First-principles data

r²SCAN+rVV10 predicts that fluorinated hexagonal La2O3(0001) with F in a reconstructed form, loaded with 1.7 HF molecules per nm² (1.20 nm² cell) (remark: a rebuilt layer, which a real surface needn't reach) has a mean Bader charge before the modification, lifted surface O bonded to 1 H of the added atoms of -1.37 e, a final mean Bader charge on lifted surface O with 1 bonds to added H of -1.29 e, a mean d(O–La) of intact back bonds before modification (lifted surface O bearing 1 added H) of 2.379 Å and a final mean length of the O–La back bonds that survive modification, for surface O lifted and bonded to 1 added H of 2.462 Å.
r²SCAN+rVV10 gives Ir(100) slab, initially bare, with F surface coverage of 27.2 atoms per square nanometre (1.18 nm² cell) (remark: a rebuilt layer, which a real surface needn't reach) a mean Bader charge before the modification, lifted surface Ir bonded to 6 F of the added atoms of -0.06 e, a final mean Bader charge on lifted surface Ir with 6 bonds to added F of 2.10 e, a mean length before the modification step of the back bonds to iridium that remain intact, at a lifted surface iridium atom bonded to 6 of the added fluorine atoms of 2.711 Å and a ⟨d_Ir–Ir⟩ of intact back bonds on the modified surface (lifted surface Ir bearing 6 added F) of 3.019 Å.
r²SCAN+rVV10 gives N adsorbed on clean NiAl(110), coverage 8.7 nm⁻² (0.92 nm² cell) (remark: a rebuilt layer, which a real surface needn't reach) a ⟨q_Bader⟩ before modification, surface Ni sites taking up 1 added N of -1.81 e, a final-state mean Bader charge of surface nickel bonded to 1 added N of -0.62 e, a dbb(Ni–Al), mean over intact back bonds, before modification, surface Ni bonded to 1 added N of 2.443 Å and an average length of the unbroken Ni–Al back bonds after surface modification, for surface Ni atoms with 1 added N attached of 2.482 Å.
r²SCAN+rVV10 gives amorphous Al2O3 with F (rearranged, 7.2 HF adsorbed per nm²) (1.11 nm² cell) (remark: a rebuilt layer, which a real surface needn't reach; one patch of a glass that a learned potential made) a mean Bader charge before the modification, lifted surface Al bonded to 2 F of the added atoms of 2.59 e and a final mean Bader charge on lifted surface Al with 2 bonds to added F of 2.62 e.
r²SCAN+rVV10 gives initially bare tetragonal SrTiO3(001), TiO2-ended, after replacing 2.5 O per nm² by S (1.21 nm² cell) (remark: a rebuilt layer, which a real surface needn't reach) a ⟨q_Bader⟩ before modification, surface Sr sites taking up 1 added S of 1.62 e, a final-state mean Bader charge of surface strontium bonded to 1 added S of 1.60 e, a dbb(Sr–O), mean over intact back bonds, before modification, surface Sr bonded to 1 added S of 2.700 Å and an average length of the unbroken Sr–O back bonds after surface modification, for surface Sr atoms with 1 added S attached of 2.707 Å.
r²SCAN+rVV10 predicts that Ge(100)-(2×1), with one Cl on each dimer atom, after adsorbing 18.8 O per nm² (1.28 nm² cell) (remark: a rebuilt layer, which a real surface needn't reach) has a ⟨q_Bader⟩ before modification, surface Ge sites taking up 2 added O of 0.07 e, a final-state mean Bader charge of surface germanium bonded to 2 added O of 1.29 e, an average backbond length to Ge before the modification for surface Ge bound to 2 of the added O (intact backbonds only) of 2.458 Å and a mean bond distance from surface Ge carrying 2 added O to its back-bonded Ge neighbours, intact bonds, after modification of 2.437 Å.
r²SCAN+rVV10 predicts that initially bare 4H-SiC(11-20) after adsorption of 3.7 HF per nm² (1.07 nm² cell) has a ⟨q_Bader⟩ before modification, surface C sites taking up 1 added H of -2.78 e, a final-state mean Bader charge of surface carbon bonded to 1 added H of -2.22 e, a dbb(C–Si), mean over intact back bonds, before modification, surface C bonded to 1 added H of 1.799 Å and an average length of the unbroken C–Si back bonds after surface modification, for surface C atoms with 1 added H attached of 1.867 Å.
r²SCAN+rVV10 gives W(110)-(2×1)-O (0.5 ML, threefold hollow sites) after adsorption of 14.2 Cl atoms/nm² (1.13 nm² cell) (remark: a rebuilt layer, which a real surface needn't reach) a mean Bader charge before the modification, lifted surface W bonded to 4 Cl of the added atoms of 0.51 e, a final mean Bader charge on lifted surface W with 4 bonds to added Cl of 2.21 e, a mean length of the intact back bonds to O, W before the modification (lifted surface W bonded to 4 Cl of the added atoms) of 2.487 Å and a mean length of the intact back bonds to O, W after the modification (lifted surface W bonded to 4 Cl of the added atoms) of 2.603 Å.
r²SCAN+rVV10 gives monolayer F-terminated Si(111) (one F per top Si atom) after uptake of a further 6.9 F atoms per nm² (1.15 nm² cell) (remark: a rebuilt layer, which a real surface needn't reach) a mean Bader charge before the modification, lifted surface Si bonded to 1 F of the added atoms of 0.88 e and a final mean Bader charge on lifted surface Si with 1 bonds to added F of 2.48 e.